Q: What does DFT-r2SCAN give for O6Pa2V [Pnnm, #58]?
A: The magnetisation is 0.26 T.

Q: What does DFT-r2SCAN give for FeGa2Rh4Y [P4/mmm, #123]?
A: The magnetisation is 0.44 T and the spin polarisation at Fermi level is -56 %.

Task: estimate the DFT-r2SCAN result for Al8Ir4V3 [Pm-3m, #221].
Answer: magnetisation 0.40 T and spin polarisation at Fermi level 44 %

Task: estimate the DFT-r2SCAN result for CuF9K3Na2 [P2_1/m, #11].
Answer: magnetisation 0.010 T and spin polarisation at Fermi level -17 %

Q: What does DFT-r2SCAN give for FeCo3Pt4 [Pmma]?
A: The magnetisation is 1.18 T and the spin polarisation at Fermi level is -25 %.

Task: estimate the DFT-r2SCAN result for Co5FeGa4 [P4/mmm, #123].
Answer: magnetisation 0.51 T and spin polarisation at Fermi level 5 %

Task: estimate the DFT-r2SCAN result for ScNi9Zn2 [P4/mmm].
Answer: magnetisation 0.30 T and spin polarisation at Fermi level -71 %

Task: estimate the r2SCAN+U result for Cl6LiPbU [P-31c, #163].
Answer: magnetisation 0.14 T

Task: estimate the r2SCAN+U result for CsO8S2V [P-3, #147].
Answer: magnetisation 0.13 T

Task: estimate the DFT-r2SCAN result for MnCu5Sn2 [P4/mmm].
Answer: magnetisation 0.39 T and spin polarisation at Fermi level -12 %

Q: What does DFT-r2SCAN give for Ca2NpS4 [Pbam, #55]?
A: The magnetisation is 0.20 T.

Task: estimate the DFT-r2SCAN result for BaScSi [P4/nmm].
Answer: magnetisation 0.10 T and spin polarisation at Fermi level 13 %